First-principles data

fluorine incorporated in place of oxygen in an amorphous InGaZnO4 network quenched at 3 kelvin per picosecond, at an O site originally bonded to Ga at 1.84 Å, In at 2.06 Å, In at 2.12 Å by HSE (remark: a learned potential made the glass; not checked against measurements; one site in one model) => transition level below conduction band (+1/-1) -0.81 eV